First-principles data

monoclinic hafnium dioxide, defect pair of scandium on the hafnium site and a hydrogen interstitial, charge +1, spin 1/2, about C1 symmetry, nucleus: O with 1 H at 1.84 Å, 2 Hf at 2.05 to 2.18 Å and 1 Sc at 2.11 Å, 2.69 Å from the atom with the most spin by r2SCAN on HSE06 geometries (remark: in a test radical the isotropic part was over 25% off the all-electron value) => ¹⁷O Fermi contact term -19.0 MHz, electron–nuclear dipolar coupling constant T for ¹⁷O (A∥ = A_iso + 2T) -16.0 MHz